Calculated properties

elementary step HCHO* → HCO* + H* on N(CH$_3$)$_2$-covered Mo(110) with 4.5 preadsorbed N(CH$_3$)$_2$ per nm², slab area 1.12 × 10⁻¹⁴ cm² per cell by harmonic transition-state theory on r2SCAN+rVV10//rev-vdW-DF2 (remark: the same calculation in rev-vdW-DF2 missed its lab check on clean surfaces' barriers; the layer rearranges into a higher form than its reference, and a lower one may exist) → base-10 logarithm of the forward reaction rate constant in s⁻¹ at 200 °C 8.7, base-10 logarithm of the forward reaction rate constant in s⁻¹ at 300 °C 9.4, base-10 logarithm of the forward reaction rate constant in s⁻¹ at 400 °C 10.0, log10 of the reverse rate coefficient in s⁻¹ per surface site at 300 °C, for unit coverages of the reacting species 2.4
reaction Ir(MeCp)* + O* → Ir(cyclo[C(CH2)CHCHCHCH])* + OH* on Ir(100) by harmonic transition-state theory on optB88-vdW//rev-vdW-DF2 (remark: the same calculation in rev-vdW-DF2 missed its lab check on barriers) → log10 of the site-normalized forward rate constant in s⁻¹ at unit coverages, 200 °C 2.6, log10 of the site-normalized forward rate constant in s⁻¹ at unit coverages, 300 °C 4.3, log10 of the site-normalized forward rate constant in s⁻¹ at unit coverages, 400 °C 5.5
reaction CH$_2$CHCH$_2$* → CH$_2$CCH$_2$* + H* on Si-terminated NiSi$_2$(111) precovered with 5.2 CH$_3$ per nm², slab area 1.15 × 10⁻¹⁴ cm² per cell by harmonic transition-state theory on RPBE//rev-vdW-DF2 → base-10 logarithm of the forward reaction rate constant in s⁻¹ at 200 °C -2.9, base-10 logarithm of the forward reaction rate constant in s⁻¹ at 300 °C -0.3, base-10 logarithm of the forward reaction rate constant in s⁻¹ at 400 °C 1.5, log10 of the reverse rate coefficient in s⁻¹ per surface site at 300 °C, for unit coverages of the reacting species 4.5
the reaction Co(CO)3(NO)* → Co(CO)3* + NO* on Si-terminated CoSi2(111) precovered with 5.4 CH3 per nm², 1.12 nm² cell by harmonic transition-state theory on rev-vdW-DF2 (remark: this method missed its lab check on clean surfaces' barriers; the surface itself rearranges; may be too fast, as any rise to the separated fragments isn't counted) → base-10 logarithm of the forward reaction rate constant in s⁻¹ at 200 °C 8.7, base-10 logarithm of the forward reaction rate constant in s⁻¹ at 300 °C 9.4, base-10 logarithm of the forward reaction rate constant in s⁻¹ at 400 °C 9.9
Ru(acac)3* ⟶ Ru(CH$_3$C(O)CHC(CH$_2$)O)(acac)2* + H* over Ru(10$\bar{1}$5) at a precoverage of 4.1 CH$_3$ nm⁻², 1.69 nm² cell, acac: acetylacetonate by harmonic transition-state theory on RPBE//rev-vdW-DF2 (remark: may be too fast, as any rise to the separated fragments isn't counted; the reactant is unbound in this method, so this means little) → base-10 logarithm of the forward reaction rate constant in s⁻¹ at 200 °C 1.7, base-10 logarithm of the forward reaction rate constant in s⁻¹ at 300 °C 3.5, base-10 logarithm of the forward reaction rate constant in s⁻¹ at 400 °C 4.8
reaction Mo((CH3)3CN)2(N(CH3)2)2* → Mo((CH3)3CN)2(N(CH3)2)* + N(CH3)2* on Si-terminated tetragonal MoSi2(112) precovered with 4.8 Cl per nm², slab area 1.65 × 10⁻¹⁴ cm² per cell by harmonic transition-state theory on RPBE//rev-vdW-DF2 (remark: the surface itself rearranges; the layer rearranges into a higher form than its reference, and a lower one may exist; may be too fast, as any rise to the separated fragments isn't counted; the reactant is unbound in this method, so this means little) → base-10 logarithm of the forward reaction rate constant in s⁻¹ at 200 °C -4.2, base-10 logarithm of the forward reaction rate constant in s⁻¹ at 300 °C -1.3, base-10 logarithm of the forward reaction rate constant in s⁻¹ at 400 °C 0.8
chlorine loss from adsorbed SiCl$_2$I (SiCl$_2$I* → SiClI* + Cl*) on the Ni/Si-terminated NiSi(010) slab with bulk axes b < a < c by harmonic transition-state theory on rev-vdW-DF2 (remark: this method missed its lab check on barriers) → base-10 logarithm of the forward reaction rate constant in s⁻¹ at 200 °C 11.2, base-10 logarithm of the forward reaction rate constant in s⁻¹ at 300 °C 11.5, base-10 logarithm of the forward reaction rate constant in s⁻¹ at 400 °C 11.7, log10 of the reverse rate coefficient in s⁻¹ per surface site at 300 °C, for unit coverages of the reacting species 4.4
cyclo[CH$_2$CH$_2$CH$_2$CHCH]* → cyclo[CH$_2$CH$_2$CHCHCH]* + H* on the Si/Ti-terminated C54-TiSi$_2$(131) surface (axes a < b < c) by harmonic transition-state theory on RPBE//rev-vdW-DF2 → base-10 logarithm of the forward reaction rate constant in s⁻¹ at 200 °C 7.0, base-10 logarithm of the forward reaction rate constant in s⁻¹ at 300 °C 8.1, base-10 logarithm of the forward reaction rate constant in s⁻¹ at 400 °C 8.9, log10 of the reverse rate coefficient in s⁻¹ per surface site at 300 °C, for unit coverages of the reacting species 11.2, log10 of the reaction probability per incident gas molecule at 300 °C -8.8
the reaction SiBrI2* → SiI2* + Br* on Si-terminated Mo5Si3(110) by harmonic transition-state theory on optB88-vdW//rev-vdW-DF2 (remark: the same calculation in rev-vdW-DF2 missed its lab check on barriers; further bonds break past the saddle) → base-10 logarithm of the forward reaction rate constant in s⁻¹ at 200 °C 11.5, base-10 logarithm of the forward reaction rate constant in s⁻¹ at 300 °C 11.7, base-10 logarithm of the forward reaction rate constant in s⁻¹ at 400 °C 11.9, log10 of the reverse rate coefficient in s⁻¹ per surface site at 300 °C, for unit coverages of the reacting species 4.2
dissociation of adsorbed N$_2$O to adsorbed NO and N on Rh(111) with 1.9 preadsorbed acetylacetonate ligands per nm², 1.57 nm² cell, acac: acetylacetonate by harmonic transition-state theory on RPBE//rev-vdW-DF2 (remark: the reactant is unbound in this method, so this means little) → base-10 logarithm of the forward reaction rate constant in s⁻¹ at 200 °C 9.3, base-10 logarithm of the forward reaction rate constant in s⁻¹ at 300 °C 9.9, base-10 logarithm of the forward reaction rate constant in s⁻¹ at 400 °C 10.3
cleavage of hydrogen from surface-bound CH$_3$CHCH, with CH$_3$CCH and H both staying adsorbed, on NiAl(100) terminated by aluminum by harmonic transition-state theory on RPBE//rev-vdW-DF2 → base-10 logarithm of the forward reaction rate constant in s⁻¹ at 200 °C 9.8, base-10 logarithm of the forward reaction rate constant in s⁻¹ at 300 °C 10.4, base-10 logarithm of the forward reaction rate constant in s⁻¹ at 400 °C 10.9, log10 of the reverse rate coefficient in s⁻¹ per surface site at 300 °C, for unit coverages of the reacting species 6.3
SiH$_2$Cl* dissociation into SiH$_2$* + Cl* on ScSi(010) (Sc/Si termination, c < a < b setting) by harmonic transition-state theory on rev-vdW-DF2 (remark: this method missed its lab check on barriers) → base-10 logarithm of the forward reaction rate constant in s⁻¹ at 200 °C 12.4, base-10 logarithm of the forward reaction rate constant in s⁻¹ at 300 °C 12.4, base-10 logarithm of the forward reaction rate constant in s⁻¹ at 400 °C 12.4, log10 of the reverse rate coefficient in s⁻¹ per surface site at 300 °C, for unit coverages of the reacting species 2.6
reaction Zr(cyclo[C(CH2)CHCHCHCH])* → Zr* + cyclo[C(CH2)CHCHCHCH]* on Al-terminated D023-ZrAl3(110) by harmonic transition-state theory on r2SCAN+rVV10//rev-vdW-DF2 (remark: the same calculation in rev-vdW-DF2 missed its lab check on barriers; a much lower path may exist) → base-10 logarithm of the forward reaction rate constant in s⁻¹ at 200 °C -16.2, base-10 logarithm of the forward reaction rate constant in s⁻¹ at 300 °C -11.2, base-10 logarithm of the forward reaction rate constant in s⁻¹ at 400 °C -7.6, log10 of the reverse rate coefficient in s⁻¹ per surface site at 300 °C, for unit coverages of the reacting species 6.4
the reaction TiCp2(NH)* → TiCp(NH)* + (Cp)* on N/Ti-terminated TiN(100) by harmonic transition-state theory on r2SCAN+rVV10//rev-vdW-DF2 (remark: the same calculation in rev-vdW-DF2 missed its lab check on barriers) → base-10 logarithm of the forward reaction rate constant in s⁻¹ at 200 °C 10.7, base-10 logarithm of the forward reaction rate constant in s⁻¹ at 300 °C 11.2, base-10 logarithm of the forward reaction rate constant in s⁻¹ at 400 °C 11.5, log10 of the reverse rate coefficient in s⁻¹ per surface site at 300 °C, for unit coverages of the reacting species 10.5
dissociation of adsorbed AlH(N(CH$_3$)$_3$) into adsorbed AlH and adsorbed N(CH$_3$)$_3$ on Al/Ru-terminated RuAl(110) by harmonic transition-state theory on RPBE//rev-vdW-DF2 → base-10 logarithm of the forward reaction rate constant in s⁻¹ at 200 °C 2.7, base-10 logarithm of the forward reaction rate constant in s⁻¹ at 300 °C 4.6, base-10 logarithm of the forward reaction rate constant in s⁻¹ at 400 °C 6.0, log10 of the reverse rate coefficient in s⁻¹ per surface site at 300 °C, for unit coverages of the reacting species 11.5
step in which adsorbed Pt(CH$_3$)F$_5$ and adsorbed H react to give adsorbed PtF$_5$ and adsorbed CH$_4$ on Pt(111) by harmonic transition-state theory on r2SCAN+rVV10//rev-vdW-DF2 (remark: the same calculation in rev-vdW-DF2 missed its lab check on barriers; the saddle is only one stage's, and another may be higher; DFT didn't follow the whole path) → log10 of the site-normalized forward rate constant in s⁻¹ at unit coverages, 200 °C -7.9, log10 of the site-normalized forward rate constant in s⁻¹ at unit coverages, 300 °C -4.4, log10 of the site-normalized forward rate constant in s⁻¹ at unit coverages, 400 °C -1.9, log10 of the reverse rate coefficient in s⁻¹ per surface site at 300 °C, for unit coverages of the reacting species -3.3
dissociation of Si(CH$_3$)$_2$(OC(CH$_3$)(CHC(CH$_3$)(O)))* into acac* and Si(CH$_3$)$_2$* on the Cu(111) surface, acac: acetylacetonate by harmonic transition-state theory on rev-vdW-DF2 (remark: this method missed its lab check on barriers; no saddle was found on the path) → base-10 logarithm of the forward reaction rate constant in s⁻¹ at 200 °C 5.9, base-10 logarithm of the forward reaction rate constant in s⁻¹ at 300 °C 7.5, base-10 logarithm of the forward reaction rate constant in s⁻¹ at 400 °C 8.6, log10 of the reverse rate coefficient in s⁻¹ per surface site at 300 °C, for unit coverages of the reacting species 12.2
SiCl$_2$F$_2$* dissociation to SiClF$_2$* + Cl* over Si-terminated HfSi(210) (lattice constants b < c < a) by harmonic transition-state theory on optB88-vdW//rev-vdW-DF2 (remark: the same calculation in rev-vdW-DF2 missed its lab check on barriers; DFT didn't follow the whole path) → base-10 logarithm of the forward reaction rate constant in s⁻¹ at 200 °C 8.6, base-10 logarithm of the forward reaction rate constant in s⁻¹ at 300 °C 9.2, base-10 logarithm of the forward reaction rate constant in s⁻¹ at 400 °C 9.7, log10 of the reverse rate coefficient in s⁻¹ per surface site at 300 °C, for unit coverages of the reacting species -6.7, log10 of the reaction probability per incident gas molecule at 300 °C -1.9
hydrogen transfer to the surface (CH$_3$CH(CH$_2$)CH$_3$* → CH$_3$C(CH$_2$)CH$_3$* + H*) on θ-CuAl$_2$(001) with Al termination and an initial N adatom density of 8.2 nm⁻², slab area 1.46 × 10⁻¹⁴ cm² per cell by harmonic transition-state theory on RPBE//rev-vdW-DF2 (remark: the surface itself rearranges; the layer rearranges into a higher form than its reference, and a lower one may exist; the layer has a lower arrangement that the search missed; the search may have missed a lower arrangement of the layer; may include a further rebuilding of the surface) → base-10 logarithm of the forward reaction rate constant in s⁻¹ at 200 °C 1.3, base-10 logarithm of the forward reaction rate constant in s⁻¹ at 300 °C 3.4, base-10 logarithm of the forward reaction rate constant in s⁻¹ at 400 °C 4.8